Si vacancy with added H near the interface of SiO2 on Si(001) (model 3), 3.4 Å from interface 1 on the Si side
functional: r2SCAN meta-GGA
remark: one site in one model; includes a wider rearrangement of the stack; the same calculation in HSE06 missed its lab check
defect level (0/-1) above EV of silicon: 0.23 eV